Computed values

CoSc(110) surface (#221), thickness t = 13.0 Å by r2SCAN -> magnetic moment 0.20 Bohr magnetons per atom
Cu₂Ni₃Ru (#156) by PBEsol -> magnetic moment 0.22 Bohr magnetons per atom
MnGe2 (I4/mcm) by r2SCAN+rVV10 -> magnetic moment 0.69 Bohr magnetons per atom
Ni₃Co₄ (#176) by HSE06 -> magnetic moment 1.48 Bohr magnetons per atom
MoHfO₄(100) surface (#65), thickness t = 10.0 Å by PBEsol -> magnetic moment 0.33 Bohr magnetons per atom
Co₅Ru₂ (#166) by r2SCAN -> magnetic moment 1.42 Bohr magnetons per atom
Ni₂PdFe₂Mn(110) surface (#123), thickness t = 7.4 Å by r2SCAN+rVV10 -> magnetic moment 1.98 Bohr magnetons per atom
Co4NiCu (P3m1), (11-20) surface, 7.4 Å film by SOGGA -> magnetic moment 1.25 Bohr magnetons per atom
USi (Pnma), (010) surface, 5.2 Å film by PBEsol+SOC -> magnetic moment 0.68 Bohr magnetons per atom
Sn₃CoFe₂ (#65) by r2SCAN -> magnetic moment 1.10 Bohr magnetons per atom
GaInMn₂La₆S₁₄ (#143) by LDA (remark: not the ground state) -> magnetic moment 0.42 Bohr magnetons per atom
MnTiLaB₂ (#22) by PBEsol -> magnetic moment 0.26 Bohr magnetons per atom